First-principles data

At the r²SCAN+U level, BiMnF5 (C2/c, #15) shows a distance to the next valence band of its spin of 0.27 eV.

According to DFT (r2SCAN), ordered LiVSe1.5S0.5 (P3m1, #156) has a distance to the next valence band of its spin of 0.10 eV.

At the r²SCAN+U level, Ca2FeGaO5 (Pnma) shows a distance to the next valence band of its spin of 0.00 eV.

According to DFT (r2SCAN), YbYV2O8 (I-4m2) has a distance to the next valence band of its spin of 0.00 eV.

According to DFT (r2SCAN), CmS2 (P2_1/c, #14) has a distance to the next valence band of its spin of 0.00 eV.

According to r²SCAN+U, Ba3Fe2WO9 (P-3m1) has a distance to the next valence band of its spin of 0.00 eV.

According to DFT (r2SCAN), FrTlCuF6 (Imma) has a distance to the next valence band of its spin of 0.12 eV.

According to r²SCAN+U, KPb2MoF8 (P2/m) has a distance to the next valence band of its spin of 0.00 eV.

According to r²SCAN+U, Sr2CrSbO6 (C2/m, #12) has a distance to the next valence band of its spin of 0.19 eV.

According to r²SCAN+rVV10, TlCuSbBr6 (C2) has a distance to the next valence band of its spin of 0.02 eV.

At the r²SCAN+U level, Ba2PrWO6 (C2/m, #12) shows a distance to the next valence band of its spin of 2.42 eV.

According to DFT (r2SCAN), RbCuMnS2 (I-4m2) has a distance to the next valence band of its spin of 0.06 eV.

According to r²SCAN+U, beta-Sr2CrO4 (Pna21) has a distance to the next valence band of its spin of 0.00 eV.

At the DFT (r2SCAN) level, ordered K0.5Li1.5NpS3 (C2/m, #12) shows a distance to the next valence band of its spin of 0.02 eV.

At the r²SCAN+U+rVV10 level, K2CoI4 (P2_1/m, #11) shows a distance to the next valence band of its spin of 0.02 eV.

At the r²SCAN+U level, Sr2CoGaO5 (Cmc2_1, #36) shows a distance to the next valence band of its spin of 0.00 eV.